- orthorhombic B6 Na1 Si1 in Cmce: r2SCAN+rVV10 magnetic moment per atom 0.00 μB/atom
- trigonal lutetium bismuth antimonide Lu₃BiSb₂ in P3̄m1: r²SCAN magnetic moment per atom 0.00 μB/atom
- hexagonal Ni-Zn-In-Ga compound Ni₃ZnInGa in P6̄m2: GGA-PBEsol magnetic moment per atom 0.00 μB/atom
- BaI2 in Fm-3m: r²SCAN magnetic moment per atom 0.00 μB/atom
- tetragonal Ge1 Hg2 Se4 in I4̄2m: r2SCAN+rVV10 magnetic moment per atom 0.00 μB/atom
- TaV3B6 in Amm2: r²SCAN magnetic moment per atom 0.00 μB/atom
- Pb4Lu2O7 in Iba2: r²SCAN magnetic moment per atom 0.00 μB/atom
- tetragonal terbium copper germanide TbCu₂Ge₂ in I4/mmm: r²SCAN (remark: 4f moments left out) magnetic moment per atom 0.00 μB/atom
- rhombohedral lanthanum scandium oxide La₃ScO₆ in R3̄: HSE magnetic moment per atom 0.00 μB/atom
- hexagonal titanium selenide TiSe in P6₃/mmc: r²SCAN magnetic moment per atom 0.00 μB/atom
- LiTiO(AsO4) in C2/c: HSE06+D3 magnetic moment per atom 0.00 μB/atom
- monoclinic magnesium tin tantalum oxide Mg₂SnTa₂O₉ in C2/c: HSE magnetic moment per atom 0.00 μB/atom
- willemite-II Si₃N₄: r²SCAN magnetic moment per atom 0.00 μB/atom
- alpha-NaFeO2-type KBiSe₂: r2SCAN+rVV10 magnetic moment per atom 0.00 μB/atom
- trigonal C6 Cu3 Ge2 Li4 in P3̄m1: r²SCAN magnetic moment per atom 0.00 μB/atom
- trigonal C4 Mo1 N5 Nb4 Sc4 in P3̄m1: GGA-PBEsol magnetic moment per atom 0.00 μB/atom
- cubic Li-Cd-Al compound Li₂CdAl in F4̄3m: r²SCAN magnetic moment per atom 0.00 μB/atom
- rhombohedral I1 In1 Pb1 Se1 in R3m: r2SCAN+rVV10 magnetic moment per atom 0.00 μB/atom
- trigonal magnesium protactinium oxide MgPa₂O₆ in P3̄m1: HSE magnetic moment per atom 0.00 μB/atom
- tetragonal In1 Li1 N4 Si2 in I4̄: r²SCAN magnetic moment per atom 0.00 μB/atom
- tetragonal Al1 Ir4 Li5 Sc4 Sn5 Zr1 in I4̄: r2SCANh magnetic moment per atom 0.00 μB/atom
- orthorhombic Cs7 O1 Rb2 Te1 in Cmcm: r²SCAN (remark: the magnetic order is undecided) magnetic moment per atom 0.09 μB/atom
- tetragonal Bi2 Ca1 Mg2 O12 Si3 in I4₁/acd: HSE magnetic moment per atom 0.00 μB/atom
- GaAl3O6 in R-3: r2SCANh magnetic moment per atom 0.00 μB/atom